## Si self-diffusion along the Σ9 (114)[1-10] symmetric tilt grain boundary in diamond-cubic Si, charge 0
r²SCAN results
remark: not checked against measurements
migration barrier of the Si vacancy (along [1-10]): 1.27 eV
migration barrier of the Si vacancy (along [22-1]): 1.80 eV
migration barrier of the Si self-interstitial (along [1-10]): 0.41 eV
migration barrier of the Si self-interstitial (along [22-1]): 1.03 eV